DFT results

Q: What does DFT-PBEsol give for Al₅GaAs₆ (No. 156)?
A: The lattice constant a is 4.010 Å and the lattice constant c is 19.79 Å.